Computed values

Q: What does hybrid DFT (HSE06) give for AlSe in Fm-3m (keeping the InSe lattice)?
A: The calculated E_gap is 0.00 eV.

Task: estimate the DFT (PBEsol) result for Ru7Al in Fm-3m.
Answer: calculated E_gap 0.00 eV

Q: What does HISS+SOC give for Zr4TaC4 in I4/m?
A: The calculated E_gap is 0.00 eV.

Q: What does DFT (LDA) give for Zn3Pb2S4Se in I-4m2 (remark: doubtful: the gap is so narrow that the bands may be crossed or inverted)?
A: The calculated E_gap is 0.02 eV.

Task: estimate the HSE06@PBE result for In2Ga2P3As in Pm ((001) in-plane biaxial strain of +1.5%).
Answer: calculated E_gap 0.84 eV

Task: estimate the hybrid DFT (HSE06) result for Ni5AgIn9 in P31m ((0001) in-plane biaxial strain of +1%).
Answer: calculated E_gap 0.00 eV

Q: What does DFT (PBEsol) give for ZrVW in Imma?
A: The calculated E_gap is 0.00 eV.

Q: What does DFT (PBEsol) give for Ca3La6BC2Ge3 in C2/m?
A: The calculated E_gap is 0.00 eV.

Task: estimate the hybrid DFT (HSE06) result for Cu2ZnHfS4 in P-42m.
Answer: calculated E_gap 2.14 eV

Q: What does SCAN give for Pb3CdSnTe5 in R3m (+1.6% biaxial strain in the (0001) plane, other dimensions held)?
A: The calculated E_gap is 0.54 eV.

Q: What does optB88-vdW+SOC give for V3As2 in P4/m?
A: The calculated E_gap is 0.00 eV.

Q: What does r²SCAN-L give for Sr3IrO6 in Fm-3m (remark: doubtful: the gap is so narrow that the bands may be crossed or inverted)?
A: The calculated E_gap is 0.09 eV.

Task: estimate the DFT (PBEsol) result for MnTa3B4 in Pmm2 (keeping the TiTa3B4 lattice).
Answer: calculated E_gap 0.00 eV

Q: What does mBJ give for delafossite CuAlO2 in R-3m (+2% uniaxial strain along [1-100])?
A: The calculated E_gap is 2.14 eV.

Task: estimate the DFT (r2SCAN) result for MgAg5 in P-62m.
Answer: calculated E_gap 0.00 eV

Q: What does TM give for Pb2MgSi2O7 in P-421m (on the lattice of Ca2MgSi2O7)?
A: The calculated E_gap is 2.68 eV.